First-principles data

compound	symmetry	system	functional	calculated min. direct gap [eV]
HfAl2SrO6	Imm2	uniaxially strained by -4.5% along [100], zero transverse strain	HSE06@PBE	5.981
InAl3O6	R-3	-	PBEsol	3.872
PbCaTe2	P4/mmm	biaxially strained by +0.8% in the (001) plane	optB88-vdW	1.175
Ga6P4SbAs	Pm	-	HSE06@PBE	1.228